{"compound": "rhombohedral LiNb(BO3)2", "space_group": "R-3, no. 148", "method": "r2SCANh", "ΔHf [eV per atom]": -2.65}
{"compound": "bcc elemental bismuth", "method": "r2SCAN+rVV10", "ΔHf [eV per atom]": 0.19}
{"compound": "triclinic RbMo2O4", "space_group": "P1, no. 1", "method": "DFT (r2SCAN)", "ΔHf [eV per atom]": -2.05}
{"compound": "monoclinic Sc4SnS8", "space_group": "C2/m, no. 12", "method": "DFT (r2SCAN)", "ΔHf [eV per atom]": -1.78}
{"compound": "beta-bismuth sesquioxide", "method": "r2SCANh", "ΔHf [eV per atom]": -1.24, "observed": "Bi2O3 (P21/c): formation enthalpy = -138 kcal/mol, or -1.2 eV/atom (298 K)"}
{"compound": "RhHg3", "space_group": "Cmmm", "method": "r2SCAN+rVV10", "ΔHf [eV per atom]": 0.03}
{"compound": "Sr3Ca2LuAlSn5O18", "space_group": "P21/m", "method": "hybrid DFT (HSE06)", "ΔHf [eV per atom]": -2.38}
{"compound": "orthorhombic K5O", "space_group": "Cmcm, no. 63", "method": "DFT (r2SCAN)", "ΔHf [eV per atom]": -0.58}
{"compound": "orthorhombic LaBS3", "space_group": "Pna21, no. 33", "method": "DFT (r2SCAN)", "ΔHf [eV per atom]": -1.56}
{"compound": "rhombohedral Bi2HgTe4", "space_group": "R-3m, no. 166", "method": "r2SCAN+D4", "ΔHf [eV per atom]": -0.20}
{"compound": "HfTaZnGa4Ge", "space_group": "P2", "method": "DFT (r2SCAN)", "ΔHf [eV per atom]": -0.25}
{"compound": "tetragonal Al2GeTe", "space_group": "I-42d, no. 122", "method": "hybrid DFT (HSE06)", "ΔHf [eV per atom]": -0.28}
{"compound": "KInBiSb2P", "space_group": "Pnma", "method": "DFT (r2SCAN)", "ΔHf [eV per atom]": -0.31}
{"compound": "hexagonal Pt3InGa2", "space_group": "P6/mmm, no. 191", "method": "DFT (PBEsol)", "ΔHf [eV per atom]": -0.56}
{"compound": "orthorhombic YTaNb2O6", "space_group": "C2221, no. 20", "method": "DFT (r2SCAN)", "ΔHf [eV per atom]": -2.99}
{"compound": "trigonal Ni2GaAl2", "space_group": "P-3m1, no. 164", "method": "DFT (r2SCAN)", "ΔHf [eV per atom]": -0.58}